Calculated properties

Calculations on random substitution of vanadium by silicon in VSi2 (P6_222, no. 180) (3.2 per 100 lattice sites, or 10% of the V sites) with DFT (PBEsol) yield a mass density of 4.62 g/cm^3 and a (V − V_perfect)/V_perfect at equal number of lattice sites (uncertainty ≥ 0.5 pp) of 0.9 %.

With r2SCAN+rVV10, we obtain for wurtzite-type Al0.67Sc0.33N with magnesium substituted on 4.17% and silicon on 4.17% of the cation sites (stress-free, one quasi-random Al28Sc16Si2Mg2N48 cell) a ρ of 3.374 g/cm^3, an effective polar phonon frequency perpendicular to c of 608 cm^-1 and an effective polar phonon frequency for E ∥ c of 495 cm^-1.

With DFT (PBEsol), we obtain for amorphous solid W65O35 (melt-quenched) (remark: its elements have begun to separate, so it may depend on the cell's size; not fully relaxed; a learned potential made the glass) a ρ of 15.5 g/cm^3.

With r2SCAN+rVV10, we obtain for Al–Ge co-doped polar o-phase Hf0.5Zr0.5O2 (Pca2_1) with Al on 6.25% and Ge on 3.12% of cation sites, compensated by vacancies on 1.56% of O sites (stress-free, one quasi-random Zr15Hf14Al2GeO63 cell) a ρ of 7.835 g/cm^3 and an effective polar-mode frequency of 274 cm^-1.